Computed values

With HSE06//r²SCAN+rVV10, we obtain for an individual palladium atom adsorbed on Si(111) whose outermost atoms are each terminated by one fluorine atom (remark: the same calculation in r2SCAN+rVV10 missed its lab check on barriers; the adatom is metastable, as it's lower once it enters or rearranges the surface; it lies within the top layers, so is no ordinary adatom; the saddle lies beneath the surface; an idealized termination) a lowest hopping diffusion barrier of 0.287 eV.
With rev-vdW-DF2, we obtain for a single Sb adatom on 1L-WSe2 (remark: the same calculation in r2SCAN+rVV10 missed its lab check on barriers) a lowest hopping diffusion barrier of 0.020 eV.
With r²SCAN+rVV10, we obtain for a Sb adatom on bare MgO(100) (remark: this method missed its lab check on barriers; the search for paths was incomplete; assumes that the spin changes freely along the path) a lowest hopping diffusion barrier of 0.370 eV.
With GGA-PBEsol, we obtain for a single F atom adsorbed on Au(100) (remark: the same calculation in r2SCAN+rVV10 missed its lab check on barriers) a lowest hopping diffusion barrier of 0.161 eV.
Calculations on a single Pt atom adsorbed on the Ti(0001) surface at a biaxial tensile strain of 3% with GGA-PBEsol (remark: not checked against measurements) yield a lowest hopping diffusion barrier of 0.281 eV.
Calculations on a single Ag atom adsorbed on the Ta(110) surface at a biaxial tensile strain of 3% with r²SCAN+rVV10 (remark: not checked against measurements; the program warned about an electronic state) yield a lowest hopping diffusion barrier of 0.299 eV.
With RPBE, we obtain for an individual tungsten atom adsorbed on the (111) surface of rhodium under an equibiaxial compressive strain of 3% (remark: not checked against measurements) a lowest hopping diffusion barrier of 0.339 eV.
Calculations on a single Pd adatom on Ni(100) with RPBE (remark: the same calculation in r2SCAN+rVV10 missed its lab check on barriers) yield a lowest hopping diffusion barrier of 0.635 eV.
Calculations on a single Fe adatom on diamond(111) passivated by one H per top-layer C atom with GGA-PBEsol (remark: the same calculation in r2SCAN+rVV10 missed its lab check on barriers) yield a lowest hopping diffusion barrier of 0.012 eV.
With r²SCAN+rVV10, we obtain for an isolated Ti atom adsorbed on the basal plane of single-layer 1T-ZrS2 (remark: this method missed its lab check on barriers; may depend on the cell and k-mesh) a lowest hopping diffusion barrier of 1.142 eV.
Calculations on an individual Ru adatom on Pt(111) in the presence of 0.25 ML of coadsorbed I with r²SCAN+rVV10 (remark: not checked against measurements; the adatom is metastable, as it's lower once it enters or rearranges the surface; it may sink or react before it hops; functionals disagree on its spin; the slab's magnetism may be an artefact; the added element's arrangement is assumed) yield a lowest hopping diffusion barrier of 0.478 eV.
Calculations on a single Cr atom adsorbed on Pd(100) with GGA-PBEsol (remark: the same calculation in r2SCAN+rVV10 missed its lab check on barriers) yield a lowest hopping diffusion barrier of 0.884 eV and an energy barrier for the exchange mechanism with a surface atom of 0.368 eV.
Calculations on an isolated W adatom on Al(111) whose top layer contains Sn at a fraction of 1/4 with r²SCAN+rVV10 (remark: not checked against measurements; a lower route may have been missed; the adatom is metastable, as it's lower once it enters or rearranges the surface; it may sink or react before it hops; the adatom is partly embedded, or the surface buckles under it; the added element's arrangement is assumed) yield a lowest hopping diffusion barrier of 1.534 eV and an energy barrier for the exchange mechanism with a surface atom of 0.484 eV.
Calculations on a single Fe atom adsorbed on Hf(0001) with GGA-PBEsol (remark: the same calculation in r2SCAN+rVV10 missed its lab check on barriers; the adatom is metastable, as it's lower once it enters or rearranges the surface; a lower route may have been missed; functionals disagree on its spin) yield a lowest hopping diffusion barrier of 0.348 eV.
Calculations on an isolated Ga adatom on the clean (010) surface of NiSi (space group Pnma, shortest axis b) with r²SCAN+rVV10 (remark: this method missed its lab check on barriers; probably depends on the cell's size; the thin slab distorts; the surface is metastable, as it has a lower form) yield a lowest hopping diffusion barrier of 0.547 eV and an adatom migration barrier for hopping in the second most favorable direction of 1.041 eV.
Calculations on a single Ni atom adsorbed on Fe(100) with RPBE (remark: the same calculation in r2SCAN+rVV10 missed its lab check on barriers) yield a lowest hopping diffusion barrier of 0.915 eV and an energy barrier for the exchange mechanism with a surface atom of 0.809 eV.
Calculations on an isolated Na atom adsorbed on the basal plane of single-layer 1T-PtS2 with r²SCAN+rVV10 (remark: this method missed its lab check on barriers; may depend on the cell and k-mesh) yield a lowest hopping diffusion barrier of 0.102 eV.
With rev-vdW-DF2, we obtain for an Y adatom on bare RuAl(110) (remark: the same calculation in r2SCAN+rVV10 missed its lab check on barriers) a lowest hopping diffusion barrier of 0.534 eV and an adatom migration barrier for hopping in the second most favorable direction of 0.800 eV.
Calculations on a single Os_ad on clean W2N(001) (β-Mo2N type, tetragonal) with RPBE (remark: the same calculation in r2SCAN+rVV10 missed its lab check on barriers; the adatom is metastable, as it's lower once it enters or rearranges the surface; the surface is metastable, as it has a lower form) yield a lowest hopping diffusion barrier of 1.408 eV.
Calculations on a single S atom adsorbed on Ag(111) with r²SCAN+rVV10 (remark: this method missed its lab check on barriers) yield a lowest hopping diffusion barrier of 0.184 eV.
With RPBE, we obtain for a single Zr adatom on bare ZrN(100) (remark: the same calculation in r2SCAN+rVV10 missed its lab check on barriers; the program warned about an electronic state) a lowest hopping diffusion barrier of 0.864 eV.
Calculations on one Na atom adsorbed on the (111) face of TiN terminated by NH in place of every atom of the next N plane with r²SCAN+rVV10 (remark: this method missed its lab check on barriers; an idealized termination) yield a lowest hopping diffusion barrier of 0.320 eV.